Q: What does r2SCAN on r2SCAN+rVV10 geometries give for a Pca2_1 Hf0.5Zr0.5O2 (111) slab in vacuum (5 cation layers) (c as the polar axis, Hf layers alternating with Zr layers, each surface carrying 1 adsorbed HCl per 45 Å²) (remark: not checked against measurements; sensitive to the arrangement of H)?
A: The vacuum level on the side the polarization points toward minus that on the opposite side is -1.60 eV.

Task: estimate the HSE06 (partly with r2SCAN force constants) + T-matrix and Boltzmann transport result for Ge on Ga's site in ZnInGaO4 (R3m) (ordered model, charge +1, no free-carrier scattering, averaged over directions) (remark: the same calculation in r2SCAN missed its lab check on dopants that give free carriers; the defect's scattering is probably a little low; the real, disordered material conducts heat much less well).
Answer: critical defect density n_c for a 10% loss of lattice thermal conductivity (LTC) at room temperature 6.2e+20 cm^-3

Task: estimate the r²SCAN result for an O atom (bonded to 1 Ga and 2 Zn; 2.75 Å from the defect) at an O vacancy (charge 0; the missing O was bonded to 2 Ga and 1 Zn; nearest metals Ga at 1.5 Å, Ga at 1.6 Å, Zn at 2.0 Å, Zn at 2.7 Å and Zn at 3.6 Å) in non-crystalline Ga-Zn oxide of metal composition Ga:Zn = 1:2 (remark: not checked against measurements; a learned potential made the glass; with the core hole its sign may differ).
Answer: ΔE_B(O 1s, initial state) with respect to the pristine-film O average -0.53 eV and O 1s binding energy shift without final-state effects, relative to the same atom in the absence of the defect -0.03 eV

Task: estimate the GGA-PBEsol result for the band of the bend of SeH bonded to Si (one mode per cell) at the reacting site after the step H2Se(g) → SeH* + H* (at the two atoms of one dimer (bare Si and bare Si)) on otherwise Cl-covered Si(001)-2×1 (2.4 nm² cell) (remark: not checked against measurements; the product may have lower forms; rough, from few k-points).
Answer: IR intensity per cell summed over both in-plane directions 68 km/mol